Calculated properties

CdO6Sr2U [No. 14], n-type conduction by HSE06 + spin-orbit coupling (remark: The electrons are so heavy that they may hop rather than move in bands, which the calculation assumes) => Seebeck coefficient at 600 K and a carrier concentration of 1e+18 cm⁻³ -812 μV K⁻¹, Seebeck coefficient at 600 K and a carrier concentration of 1e+19 cm⁻³ -613 μV K⁻¹, Seebeck coefficient at 600 K and a carrier concentration of 1e+20 cm⁻³ -414 μV K⁻¹, Seebeck coefficient at 600 K and a carrier concentration of 1e+21 cm⁻³ -210 μV K⁻¹
potassium hexachloromolybdate(IV) [No. 12] by r2SCAN+U+rVV10 and HSE06 => frequency of the most intense IR-active phonon 333 1/cm, band strength A of the most intense IR absorption 363 km/mol, total integrated IR intensity 1403 km/mol, highest polar longitudinal optical phonon frequency 370 1/cm
Bi4MgO8 [No. 1] by DFT-r2SCAN => static relative permittivity 23.4
Cd2STe [No. 122] by DFT-HSE06 => ion-clamped dielectric constant 6.21, real part of the refractive index 2.49, birefringence Δn 0.016, normal-incidence reflectance below the band gap 0.183, electronic polarizability volume 17.8 Å³ per formula unit
HgZn3Se4 [Pmn21] by DFT-HSE06 => ion-clamped dielectric constant 6.63, real part of the refractive index 2.58, birefringence Δn 0.039, normal-incidence reflectance below the band gap 0.194, electronic polarizability volume 29.8 Å³ per formula unit
CrGe2LiO6 [No. 15] by r2SCAN+U => energy above the ground-state hull 43 meV/atom, density 4.47 g/cm^3
MgSe4Y2 spinel, valence-band holes by HSE06 + spin-orbit coupling => Seebeck coefficient at 600 K and a carrier concentration of 1e+18 cm⁻³ 619 μV K⁻¹, Seebeck coefficient at 600 K and a carrier concentration of 1e+19 cm⁻³ 421 μV K⁻¹, Seebeck coefficient at 600 K and a carrier concentration of 1e+20 cm⁻³ 230 μV K⁻¹, Seebeck coefficient at 600 K and a carrier concentration of 1e+21 cm⁻³ 80 μV K⁻¹
La2O3 [R-3c], at 600 K by DFT-r2SCAN => phonon thermal conductivity 2.8 W m⁻¹ K⁻¹, κ_L (isotopically pure) 2.8 W m⁻¹ K⁻¹, κ_lat (grain size 100 nm) 2.2 W m⁻¹ K⁻¹, lattice thermal diffusivity 1.2 mm²/s, C_V 2.27 MJ/(m³ K), anharmonic phonon line width in % of frequency (heat-capacity-weighted average) 7.1
stillwellite (BCeO5Si) [No. 144] by r2SCAN+U and HSE06 => maximum longitudinal piezoelectric stress coefficient 0.29 C m⁻², highest longitudinal piezoelectric charge constant d 1.8 pC/N, maximum shear piezoelectric response d_shear 3.3 pC/N, magnitude of d_h 1.0 pC/N, maximum longitudinal piezoelectric voltage coefficient 19.3 mV m/N, largest electromechanical coupling k_t² 0.4 %
ErO6RuSr2 [No. 14] by DFT-r2SCAN (remark: 4f levels left out) => energy above the ground-state hull 0.0 meV/atom, density 6.64 g/cm^3, net non-4f magnetic moment 0.00 μB per formula unit
cristobalite-type germania [No. 92], n-type conduction by HSE06 + spin-orbit coupling => peak thermoelectric power factor per relaxation time at 300 K 2.8 ×10¹⁰ W/(m K² s), peak thermoelectric power factor per relaxation time at 600 K 7.7 ×10¹⁰ W/(m K² s), peak thermoelectric power factor per relaxation time at 900 K 14 ×10¹⁰ W/(m K² s)
CaFNSr [No. 160] by DFT-r2SCAN => maximum longitudinal piezoelectric stress coefficient 0.80 C m⁻², highest longitudinal piezoelectric charge constant d 11.9 pC/N, maximum shear piezoelectric response d_shear 22.8 pC/N, magnitude of d_h 4.1 pC/N, maximum longitudinal piezoelectric voltage coefficient 65.1 mV m/N, largest electromechanical coupling k_t² 3.4 %
lanarkite-type O5Pb2Se, valence-band holes by HSE06 + spin-orbit coupling => Seebeck coefficient at 900 K and a carrier concentration of 1e+18 cm⁻³ 750 μV K⁻¹, Seebeck coefficient at 900 K and a carrier concentration of 1e+19 cm⁻³ 552 μV K⁻¹, Seebeck coefficient at 900 K and a carrier concentration of 1e+20 cm⁻³ 354 μV K⁻¹, Seebeck coefficient at 900 K and a carrier concentration of 1e+21 cm⁻³ 168 μV K⁻¹
BeHg3Se4 [No. 121], valence-band holes by HSE06 + spin-orbit coupling => peak thermoelectric power factor per relaxation time at 300 K 6.8 ×10¹⁰ W/(m K² s), peak thermoelectric power factor per relaxation time at 600 K 25 ×10¹⁰ W/(m K² s), peak thermoelectric power factor per relaxation time at 900 K 47 ×10¹⁰ W/(m K² s)
Y2SeS2 [Immm], electrons by r2SCAN + spin-orbit coupling => peak thermoelectric power factor per relaxation time at 300 K for a thermopower magnitude of 100 μV/K or more 4.2 ×10¹⁰ W/(m K² s), peak thermoelectric power factor per relaxation time at 600 K for a thermopower magnitude of 100 μV/K or more 17 ×10¹⁰ W/(m K² s)
Cs3F7Ni [No. 127] by r2SCAN+U => Cs-projected mean phonon frequency 62 1/cm, Ni-projected mean phonon frequency 395 1/cm, F-projected mean phonon frequency 284 1/cm